Calculated properties

Within DD-r²SCAN, the point defect Re_{Ga} in zinc-blende GaAs (spin state with total moment 1 μB for defect charge +1 and 0 μB for defect charge 0) (remark: such barriers missed their lab check, and real ones can be far lower) is found to have a Marcus hole-capture barrier, q = 0 of 0.20 eV.